Simulation summary

tetragonal BiOCl(001) covered by rhombohedral CdCN2(01-12) by r²SCAN+rVV10 with HSE06 band edges -> VBM of CdCN2 relative to BiOCl 3.12 eV
trigonal CaMg2Bi2(0001) covered by trigonal CaMg2N2(0001) by r²SCAN+rVV10 with HSE06 band edges -> VBM of CaMg2N2 relative to CaMg2Bi2 -1.61 eV, CBM of CaMg2N2 relative to CaMg2Bi2 1.12 eV
cubic ScF3(100) covered by cubic Si(110) by r²SCAN+rVV10 with HSE06 band edges -> VBM of Si relative to ScF3 6.21 eV, CBM of Si relative to ScF3 -1.47 eV
film of Re(0001) on SrMoO4(112) by r²SCAN+rVV10 (remark: this method failed a lab check: a work of adhesion's change between two substrates) -> work of interfacial separation per unit area 1.01 J/m2, effective work of adhesion min(W_sep, 2γ_metal) 1.01 J/m2, θc 133 degrees